Ta3NiB3 (tantalum nickel boride) in Cmcm
functional: r2SCAN
imaginary part of the interband dielectric function at 3 eV: 17
imaginary part of the interband dielectric function at 5 eV: 11

Ca3Ni2Si7 (calcium nickel silicide) in Cmmm
functional: r2SCAN
imaginary part of the interband dielectric function at 3 eV: 15
imaginary part of the interband dielectric function at 5 eV: 7.8

Ni5GaSi (nickel gallium silicide) in P4/mmm
functional: r2SCAN
imaginary part of the interband dielectric function at 0.5 eV: 52
imaginary part of the interband dielectric function at 0.75 eV: 44
imaginary part of the interband dielectric function at 1 eV: 63
imaginary part of the interband dielectric function at 1.25 eV: 49
imaginary part of the interband dielectric function at 1.5 eV: 38
imaginary part of the interband dielectric function at 2 eV: 17

intermetallic Zr3Co2Ru in Cmmm
functional: r2SCAN
imaginary part of the interband dielectric function at 0.5 eV: 37
imaginary part of the interband dielectric function at 0.75 eV: 21
imaginary part of the interband dielectric function at 1 eV: 18
imaginary part of the interband dielectric function at 1.25 eV: 17
imaginary part of the interband dielectric function at 1.5 eV: 18
imaginary part of the interband dielectric function at 2 eV: 19

UNiGa5 in P4/mmm
functional: r2SCAN
imaginary part of the interband dielectric function at 0.5 eV: 44
imaginary part of the interband dielectric function at 0.75 eV: 34
imaginary part of the interband dielectric function at 1 eV: 37
imaginary part of the interband dielectric function at 1.25 eV: 34
imaginary part of the interband dielectric function at 1.5 eV: 31
imaginary part of the interband dielectric function at 2 eV: 30

intermetallic SrLa4Al5 in P4/mmm
functional: r2SCAN
imaginary part of the interband dielectric function at 3 eV: 10
imaginary part of the interband dielectric function at 5 eV: 4.4

Tb4Ni13C4 in Cmmm
functional: r2SCAN
imaginary part of the interband dielectric function at 3 eV: 12
imaginary part of the interband dielectric function at 5 eV: 7.5

intermetallic Zr2AgZn in P4mm
functional: r2SCAN
imaginary part of the interband dielectric function at 0.5 eV: 66
imaginary part of the interband dielectric function at 0.75 eV: 45
imaginary part of the interband dielectric function at 1 eV: 41
imaginary part of the interband dielectric function at 1.25 eV: 29
imaginary part of the interband dielectric function at 1.5 eV: 25
imaginary part of the interband dielectric function at 2 eV: 27

intermetallic HfZrPt in Fmmm
functional: r2SCAN
imaginary part of the interband dielectric function at 0.5 eV: 91
imaginary part of the interband dielectric function at 0.75 eV: 61
imaginary part of the interband dielectric function at 1 eV: 47
imaginary part of the interband dielectric function at 1.25 eV: 35
imaginary part of the interband dielectric function at 1.5 eV: 30
imaginary part of the interband dielectric function at 2 eV: 22

Y4CTe3 in Cmmm
functional: r2SCAN+rVV10
imaginary part of the interband dielectric function at 3 eV: 5.1
imaginary part of the interband dielectric function at 5 eV: 11

CaPd3P2 (calcium palladium phosphide) in C2/m
functional: r2SCAN
imaginary part of the interband dielectric function at 0.5 eV: 67
imaginary part of the interband dielectric function at 0.75 eV: 45
imaginary part of the interband dielectric function at 1 eV: 38
imaginary part of the interband dielectric function at 1.25 eV: 30
imaginary part of the interband dielectric function at 1.5 eV: 19
imaginary part of the interband dielectric function at 2 eV: 9.2

intermetallic PtCu2Au in P4/mmm
functional: r2SCAN
imaginary part of the interband dielectric function at 3 eV: 10
imaginary part of the interband dielectric function at 5 eV: 5.9

Ti2CuGa3 in Fmmm
functional: r2SCAN
imaginary part of the interband dielectric function at 0.5 eV: 48
imaginary part of the interband dielectric function at 0.75 eV: 39
imaginary part of the interband dielectric function at 1 eV: 32
imaginary part of the interband dielectric function at 1.25 eV: 27
imaginary part of the interband dielectric function at 1.5 eV: 22
imaginary part of the interband dielectric function at 2 eV: 15

V3W4Mo in P4/mmm
functional: r2SCAN
imaginary part of the interband dielectric function at 0.5 eV: 41
imaginary part of the interband dielectric function at 0.75 eV: 32
imaginary part of the interband dielectric function at 1 eV: 31
imaginary part of the interband dielectric function at 1.25 eV: 33
imaginary part of the interband dielectric function at 1.5 eV: 30
imaginary part of the interband dielectric function at 2 eV: 25

Tm2MgGe2 (thulium magnesium germanide) in P4/mbm
functional: r2SCAN
imaginary part of the interband dielectric function at 0.5 eV: 16
imaginary part of the interband dielectric function at 0.75 eV: 20
imaginary part of the interband dielectric function at 1 eV: 19
imaginary part of the interband dielectric function at 1.25 eV: 14
imaginary part of the interband dielectric function at 1.5 eV: 15
imaginary part of the interband dielectric function at 2 eV: 19

Pd8Si2Sb in C2/m
functional: r2SCAN
imaginary part of the interband dielectric function at 0.5 eV: 53
imaginary part of the interband dielectric function at 0.75 eV: 29
imaginary part of the interband dielectric function at 1 eV: 26
imaginary part of the interband dielectric function at 1.25 eV: 21
imaginary part of the interband dielectric function at 1.5 eV: 20
imaginary part of the interband dielectric function at 2 eV: 17

MgZn2Cr3O8 (magnesium zinc chromium oxide) in R-3m
functional: r2SCAN+U
imaginary part of the interband dielectric function at 0.5 eV: 10
imaginary part of the interband dielectric function at 0.75 eV: 2.0
imaginary part of the interband dielectric function at 1 eV: 0.91
imaginary part of the interband dielectric function at 1.25 eV: 1.1
imaginary part of the interband dielectric function at 1.5 eV: 0.51
imaginary part of the interband dielectric function at 2 eV: 0.41

intermetallic Y3Ru2Ga9 in Immm
functional: r2SCAN
imaginary part of the interband dielectric function at 0.5 eV: 58
imaginary part of the interband dielectric function at 0.75 eV: 35
imaginary part of the interband dielectric function at 1 eV: 30
imaginary part of the interband dielectric function at 1.25 eV: 23
imaginary part of the interband dielectric function at 1.5 eV: 26
imaginary part of the interband dielectric function at 2 eV: 26

intermetallic ScPd2ZnAl2 in P-3m1
functional: r2SCAN
imaginary part of the interband dielectric function at 0.5 eV: 64
imaginary part of the interband dielectric function at 0.75 eV: 56
imaginary part of the interband dielectric function at 1 eV: 29
imaginary part of the interband dielectric function at 1.25 eV: 24
imaginary part of the interband dielectric function at 1.5 eV: 18
imaginary part of the interband dielectric function at 2 eV: 13

intermetallic Pd6AgZn in P4/mmm
functional: r2SCAN
imaginary part of the interband dielectric function at 0.5 eV: 69
imaginary part of the interband dielectric function at 0.75 eV: 39
imaginary part of the interband dielectric function at 1 eV: 26
imaginary part of the interband dielectric function at 1.25 eV: 22
imaginary part of the interband dielectric function at 1.5 eV: 21
imaginary part of the interband dielectric function at 2 eV: 17

intermetallic Mg3ZrCu4 in R-3m
functional: r2SCAN
imaginary part of the interband dielectric function at 0.5 eV: 82
imaginary part of the interband dielectric function at 0.75 eV: 63
imaginary part of the interband dielectric function at 1 eV: 47
imaginary part of the interband dielectric function at 1.25 eV: 32
imaginary part of the interband dielectric function at 1.5 eV: 21
imaginary part of the interband dielectric function at 2 eV: 14

intermetallic CaPd3Pt2 in P6/mmm
functional: r2SCAN
imaginary part of the interband dielectric function at 0.5 eV: 70
imaginary part of the interband dielectric function at 0.75 eV: 47
imaginary part of the interband dielectric function at 1 eV: 41
imaginary part of the interband dielectric function at 1.25 eV: 36
imaginary part of the interband dielectric function at 1.5 eV: 25
imaginary part of the interband dielectric function at 2 eV: 19

intermetallic NbPd2Au6 in C2/m
functional: r2SCAN
imaginary part of the interband dielectric function at 0.5 eV: 64
imaginary part of the interband dielectric function at 0.75 eV: 40
imaginary part of the interband dielectric function at 1 eV: 32
imaginary part of the interband dielectric function at 1.25 eV: 28
imaginary part of the interband dielectric function at 1.5 eV: 29
imaginary part of the interband dielectric function at 2 eV: 35

intermetallic LaAu6In2 in Immm
functional: r2SCAN
imaginary part of the interband dielectric function at 0.5 eV: 93
imaginary part of the interband dielectric function at 0.75 eV: 70
imaginary part of the interband dielectric function at 1 eV: 44
imaginary part of the interband dielectric function at 1.25 eV: 31
imaginary part of the interband dielectric function at 1.5 eV: 23
imaginary part of the interband dielectric function at 2 eV: 18

intermetallic Sr6Au5Sn in Immm
functional: r2SCAN
imaginary part of the interband dielectric function at 3 eV: 5.7
imaginary part of the interband dielectric function at 5 eV: 4.0

intermetallic MgNbNi6 in P4/mmm
functional: r2SCAN
imaginary part of the interband dielectric function at 3 eV: 18
imaginary part of the interband dielectric function at 5 eV: 6.5

La2ScMg in P4/mmm
functional: r2SCAN
imaginary part of the interband dielectric function at 0.5 eV: 65
imaginary part of the interband dielectric function at 0.75 eV: 45
imaginary part of the interband dielectric function at 1 eV: 36
imaginary part of the interband dielectric function at 1.25 eV: 26
imaginary part of the interband dielectric function at 1.5 eV: 28
imaginary part of the interband dielectric function at 2 eV: 18

Ba2SnTaO6 (barium tin tantalum oxide) in I4/m
functional: r2SCAN
imaginary part of the interband dielectric function at 3 eV: 0.51
imaginary part of the interband dielectric function at 5 eV: 0.90

intermetallic TbCd3 in P6_3/mmc
functional: r2SCAN
imaginary part of the interband dielectric function at 0.5 eV: 96
imaginary part of the interband dielectric function at 0.75 eV: 65
imaginary part of the interband dielectric function at 1 eV: 42
imaginary part of the interband dielectric function at 1.25 eV: 30
imaginary part of the interband dielectric function at 1.5 eV: 24
imaginary part of the interband dielectric function at 2 eV: 13

SrAg6P2 in P4/mmm
functional: r2SCAN
imaginary part of the interband dielectric function at 3 eV: 8.2
imaginary part of the interband dielectric function at 5 eV: 5.1

Sr2Sb2Te in I4/mmm
functional: r2SCAN+rVV10
imaginary part of the interband dielectric function at 0.5 eV: 0.24
imaginary part of the interband dielectric function at 0.75 eV: 8.0
imaginary part of the interband dielectric function at 1 eV: 11
imaginary part of the interband dielectric function at 1.25 eV: 3.6
imaginary part of the interband dielectric function at 1.5 eV: 2.0
imaginary part of the interband dielectric function at 2 eV: 1.3

intermetallic Ba8IrPdPt2 in Cmmm
functional: r2SCAN
imaginary part of the interband dielectric function at 0.5 eV: 17
imaginary part of the interband dielectric function at 0.75 eV: 23
imaginary part of the interband dielectric function at 1 eV: 20
imaginary part of the interband dielectric function at 1.25 eV: 17
imaginary part of the interband dielectric function at 1.5 eV: 16
imaginary part of the interband dielectric function at 2 eV: 8.2